According to r2SCAN Berry phase and orbital centroids, hBN with C on B(0,-1) B(1,1) N(-1,-2) N(0,0) and O on N(-1,0) and Be on B(-1,0) has a Stark dipole of 8.36 D.